1. Pt3Cu3Al2 (Pmmm): PET-OMat-S (machine-learned potential) minimum optical phonon frequency ω_min at the Γ point (imaginary modes negative) 66.76 1/cm
2. Freon 13 (Cmc2_1), at p = 4 GPa: r2SCAN+D3(BJ) minimum optical phonon frequency ω_min at the Γ point (imaginary modes negative) 55.69 1/cm